Q: What does DFT (PBEsol) give for GaAl3SbAs3 (space group #160)?
A: The directionally averaged hole effective mass (harmonic mean) is 0.171 m0, the Hill-averaged shear modulus GH is 37.19 GPa, the VRH-averaged elastic modulus E is 93.97 GPa, the C11 is 123.2 GPa and the C12 is 41.50 GPa.

Q: What does DFT (PBEsol) give for the cesium palladium platinum selenide Cs2Pd2PtSe4 (space group #69) (remark: doubtful)?
A: The directionally averaged hole effective mass (harmonic mean) is 1.851 m0.

Q: What does DFT (PBEsol) give for the magnesium cadmium zinc sulfide MgCd2Zn2S5 (space group #160)?
A: The directionally averaged hole effective mass (harmonic mean) is 0.479 m0, the Hill-averaged shear modulus GH is 21.73 GPa, the VRH-averaged elastic modulus E is 58.68 GPa, the C11 is 94.40 GPa and the C12 is 51.50 GPa.

Task: estimate the DFT (PBEsol) result for the copper silver aluminum sulfide Cu2AgAl3S6 (space group #5).
Answer: directionally averaged hole effective mass (harmonic mean) 0.551 m0, Hill-averaged shear modulus GH 29.31 GPa, VRH-averaged elastic modulus E 78.99 GPa, max. Γ phonon freq. (computed cell) 444.9 cm^-1, energy of mixing ΔE_mix (reference states: CuAlS2 and AgAlS2, both in space group P-4m2) 8.517 meV/atom and polycrystalline Poisson's ratio ν (Hill average) 0.348

Q: What does mTASK give for La4Ni3PtBi4 intermetallic (space group #215)?
A: The directionally averaged hole effective mass (harmonic mean) is 0.085 m0.

Q: What does r²SCAN+D4 give for CdBe2S2Se (space group #44) (remark: doubtful)?
A: The directionally averaged hole effective mass (harmonic mean) is 0.770 m0.

Q: What does DFT (r2SCAN) give for the indium copper sulfide InCu3S2 (space group #12) (remark: doubtful)?
A: The directionally averaged hole effective mass (harmonic mean) is 0.435 m0.

Q: What does DFT (r2SCAN) give for the lithium strontium phosphide LiSrP (space group #166)?
A: The directionally averaged hole effective mass (harmonic mean) is 0.830 m0.

Task: estimate the DFT (PBEsol) result for the lead scandium oxide Pb3Sc4O9 (space group #148).
Answer: directionally averaged hole effective mass (harmonic mean) 1.365 m0, Hill-averaged shear modulus GH 55.47 GPa, VRH-averaged elastic modulus E 146.2 GPa, C11 226.2 GPa and C12 108.3 GPa

Task: estimate the DFT (r2SCAN) result for MgIn2SeS2Te (space group #1) (remark: doubtful).
Answer: directionally averaged hole effective mass (harmonic mean) 0.423 m0

Task: estimate the r²SCAN+SOC result for CsRbLiGaH6 (space group #156).
Answer: directionally averaged hole effective mass (harmonic mean) 0.896 m0

Task: estimate the HLE17 result for GaBP2 (space group #156).
Answer: directionally averaged hole effective mass (harmonic mean) 0.357 m0